Task: estimate the harmonic transition-state theory on RPBE//rev-vdW-DF2 result for HCOOH* dissociation to COOH* + H* on Cl/Rh(211) with 5.6 Cl atoms/nm² (supercell area of 1.07 nm²) (remark: the layer rearranges into a higher form than its reference, and a lower one may exist; the barrier may be too high, as the path starts above the reactants' lowest state).
Answer: log10 of the reverse rate constant in s⁻¹ at 300 °C, per site at unit coverages 7.4

Task: estimate the harmonic transition-state theory on optB88-vdW//rev-vdW-DF2 result for the reaction Ru(EtCp)(dmpd)* → Ru(cyclo[C(CHCH3)CHCHCHCH])(dmpd)* + H* on Ru(0001) (dmpd: 2,4-dimethylpentadienyl) (remark: the same calculation in rev-vdW-DF2 missed its lab check on barriers; an adsorbate's ring lies on the surface, and has nearly left its metal).
Answer: log10 of the reverse rate constant in s⁻¹ at 300 °C, per site at unit coverages -12.3

Task: estimate the harmonic transition-state theory on optB88-vdW//rev-vdW-DF2 result for the reaction Ti(cyclo[CCHCHCHCH])(CH3)2(Cp)* → Ti(CH3)2(Cp)* + cyclo[CCHCHCHCH]* on Si-terminated TiSi(210) (axes b < c < a) (remark: the same calculation in rev-vdW-DF2 missed its lab check on barriers).
Answer: log10 of the reverse rate constant in s⁻¹ at 300 °C, per site at unit coverages -1.2

Task: estimate the harmonic transition-state theory on optB88-vdW//rev-vdW-DF2 result for the splitting of surface-bound CH$_{4}$ into surface-bound CH$_{3}$ and H on the Al/Co-terminated (110) face of CoAl already carrying 6.6 Al(CH$_{3}$) adsorbates per square nanometer (supercell area of 0.91 nm²) (remark: the same calculation in rev-vdW-DF2 missed its lab check on clean surfaces' barriers; the layer rearranges into a higher form than its reference, and a lower one may exist; the barrier may be too high, as the path starts above the reactants' lowest state).
Answer: log10 of the reverse rate constant in s⁻¹ at 300 °C, per site at unit coverages 7.7

Q: What does harmonic transition-state theory on r²SCAN+rVV10//rev-vdW-DF2 give for the elementary step *Al(CH$_{3}$)$_{2}$ + *MoO$_{2}$I$_{2}$ → *Al(CH$_{3}$)$_{2}$I + *MoO$_{2}$I on the Mo(111) surface (remark: the same calculation in rev-vdW-DF2 missed its lab check on barriers; a pose with a barely broken bond is lower; the barrier may be far too high, as the path may not begin at the reactant's lowest pose; the path's real top is probably higher; only an estimate, as no saddle converged)?
A: The log10 of the reverse rate constant in s⁻¹ at 300 °C, per site at unit coverages is 1.0.

Task: estimate the harmonic transition-state theory on RPBE//rev-vdW-DF2 result for the reaction Al(C2H5)2(EtCp)* → Al(C2H5)2* + (EtCp)* on Al-terminated NiAl(100).
Answer: log10 of the reverse rate constant in s⁻¹ at 300 °C, per site at unit coverages -1.8 and log10 of the reactive sticking coefficient at 300 °C -4.3

Task: estimate the harmonic transition-state theory on RPBE//rev-vdW-DF2 result for the reaction Si3H8* → SiH3SiH2* + SiH3* on Si-terminated MnP-type RhSi(011) (axes b < a < c) precovered with 4.4 PF3 per nm² (supercell area of 1.58 nm²) (remark: an adsorbed state may be short-lived; only an estimate, as no saddle converged).
Answer: log10 of the reverse rate constant in s⁻¹ at 300 °C, per site at unit coverages 10.0

Q: What does harmonic transition-state theory on RPBE//rev-vdW-DF2 give for SiH$_{2}$I$_{2}$(ads) → SiH$_{2}$I(ads) + I(ads) on tetragonal WSi$_{2}$(112) (Si termination, Si precoverage 14.5 nm⁻²) (supercell area of 1.24 nm²) (remark: an adsorbed state may be short-lived; the barrier may be far too high, as the path may not begin at the reactant's lowest pose; the search may have missed a lower arrangement of the layer)?
A: The log10 of the reverse rate constant in s⁻¹ at 300 °C, per site at unit coverages is 0.3.